Compound; Symmetry; System; Method; Remark; Result
bare TiN(100); -; "O atom (bonded to H and C; donating an H bond to N) of intact adsorbed EtCOOH, coverage 0.86 per nm²"; PBEsol ΔSCF on r2SCAN+rVV10 geometries; "its lab check passed, but had no case like this; at best metastable, as a reacted form is lower; the hole is probably overscreened in this small cell"; binding energy of the O 1s photoemission line (zero at the Fermi level, calibrated using one measured line) 533.67 eV
non-crystalline SiO2 with 4.1 surface OH groups per square nanometer; -; "reaction Ru(PhEt)(Et-chd) → Ru(PhEt)* + Et-chd (Ru(PhEt)(Et-chd) = (1-ethyl-1,4-cyclohexadiene)(ethylbenzene)ruthenium) at a full inhibitor layer of bis(dimethylamino)dimethylsilane (bound by SiMe2(NMe2)2 + H* → SiC4H12N* + C2H7N; 2.1 per nm²), supercell area of 1.45 nm²"; rev-vdW-DF2//r2SCAN+rVV10; "not checked against measurements; a spectator ligand has slipped on or left its metal; one patch of a glass that a learned potential made; other bonds change too; the slab has a lower form"; reaction energy from the separated reactants to the separated products 2.44 eV
reaction Mo((CH3)3CN)2(N(CH3)2)2(g) + NH3(g) → Mo(s) + 5 HCN(g) + 7 CH4(g); -; -; ωB97M(2) with measured sublimation enthalpies; the same calculation in ωB97M-V missed its lab check; enthalpy change of the reaction at 298 K 3.10 eV
cubic AsB; -; Y replacing B (Y_{B}), q = 0, Y displaced into an interstitial–vacancy-like geometry, n_def = 1 × 10²⁰ cm⁻³; PBEsol (partly with r2SCAN force constants) + T-matrix and Boltzmann transport; "the same calculation in r2SCAN missed its lab check; from a small supercell, whose images affect the defect strongly"; "lattice thermal conductivity κL at 200 K 124 W/(m·K); lattice thermal conductivity κL at 400 K 78.0 W/(m·K); lattice thermal conductivity κL at 600 K 62.8 W/(m·K)"
reaction Co(Me-amd)2* → Co(CH3NC(CH3)NCH2)(Me-amd)* + H* on Co/Si-terminated CoSi(100) precovered with 6.4 Cl per nm²; -; 1.56 nm² cell, Me-amd: N,N'-dimethylacetamidinate; harmonic transition-state theory on optB88-vdW//rev-vdW-DF2; "the same calculation in rev-vdW-DF2 missed its lab check on clean surfaces' barriers; may be too fast, as any rise to the separated fragments isn't counted"; "log10 of the forward rate constant in s⁻¹ at 200 °C 1.7; log10 of the forward rate constant in s⁻¹ at 300 °C 3.8; log10 of the forward rate constant in s⁻¹ at 400 °C 5.2; log10 of the reactive uptake coefficient at 300 °C, excluding site blocking by the layer -0.2"
*Ir(CH2CHCH2)2 → *Ir(CH2CHCH2)(CH2CCH2) + *H over Ir(211); -; -; RPBE//rev-vdW-DF2; -; Ea from the adsorbed reactant 0.58 eV
HfO4Zr; Pc; Ti replacing Hf (Ti_{Hf}), polar orthorhombic phase, Hf and Zr in alternate (001) planes, charge +2, spin 1, about C1 symmetry, nucleus: O with 1 Ti at 2.08 Å, 1 Hf at 2.14 Å, 1 O at 2.24 Å and 1 Zr at 2.34 Å, 2.59 Å from the atom with the most spin; HSE; a lower, rearranged state exists; "isotropic ¹⁷O hyperfine constant A_iso -34.2 MHz; anisotropic part b of the ¹⁷O hyperfine interaction (A∥ = a_iso + 2b) -38.8 MHz; oxygen-17 quadrupole coupling constant (QCC) -6.94 MHz; EFG asymmetry parameter η 0.17; local spin population from Voronoi analysis 0.541 electrons; spin-up minus spin-down s occupation in the atom's PAW sphere 0.012 electrons"
bare C54 TiSi2(001) surface; -; "MoO2Cl2 adsorbed on a full inhibitor layer of aniline (bound by aniline → C6H6N* + H*; 4.5 per nm²), supercell area of 1.57 nm²"; r2SCAN+rVV10; "it binds more strongly between the inhibitors; the slab has a lower form"; "d(Mo_mol···H_inh), shortest 3.20 Å; height of the precursor's Mo relative to the undisturbed layer's topmost non-H atom 3.0 Å; q_Bader of the adsorbed molecule -0.22 e"
C; Fd-3m; Be on C's site, charge -2, no free-carrier scattering, 1e20 defects/cm³; PBEsol (partly with r2SCAN force constants) + T-matrix and Boltzmann transport; "the same calculation in r2SCAN missed its lab check on dopants that give free carriers; from a small supercell, whose images affect the defect strongly"; "mode-averaged phonon scattering rate at 4 THz due solely to defect-induced mass disorder 0.0028 ns⁻¹; mode-averaged phonon scattering rate at 6 THz due solely to defect-induced mass disorder 0.014 ns⁻¹; mode-averaged phonon scattering rate at 8 THz due solely to defect-induced mass disorder 0.047 ns⁻¹; mode-averaged phonon scattering rate at 12 THz due solely to defect-induced mass disorder 0.28 ns⁻¹; mode-averaged phonon scattering rate at 16 THz due solely to defect-induced mass disorder 1.3 ns⁻¹; mode-averaged phonon scattering rate at 24 THz due solely to defect-induced mass disorder 5.5 ns⁻¹"
cation-deficient wurtzite Al0.67Sc0.33N with 2.08% of cation sites vacant to compensate O on 6.25% of anion sites; -; zero stress, one Al31Sc16N45O3 special quasirandom structure (SQS), single-domain; HSE; the same calculation in r2SCAN+rVV10 missed its lab check; "piezoelectric tensor component d33 20.1 pm/V; piezoelectric tensor component d31 -7.1 pm/V; piezoelectric tensor component d15 -2.3 pm/V; piezoelectric strain coefficient d33,f of a laterally clamped film, along c 11.51 pm/V"
GaInO4Zn; P2/m; antisite Zn on the In sublattice (Zn_{In}), chemically ordered cations, lowest-energy relaxed structure in each charge state; HSE; "the supercell may bias an open shell's anisotropy; not checked against measurements"; "dΔE_f/dε for (001) in-plane biaxial strain (positive in tension), q = +1, εF = 0 at the VBM 86 meV/%; slope of defect formation energy vs. tensile strain, uniaxial stress along [100], charge +1, Fermi level at the valence band edge 42 meV/%"
the reaction 1/2 Co2(CO)8(g) → Co(s) + 4 CO(g); -; -; r2SCAN+rVV10//rev-vdW-DF2; this method missed its lab check, putting depositions too far uphill; "reaction energy from total electronic energies 3.19 eV; reaction free energy at 200 °C with each gas at 1 bar 0.53 eV; reaction free energy at 300 °C with each gas at 1 bar 0.03 eV; reaction free energy at 400 °C with each gas at 1 bar -0.47 eV"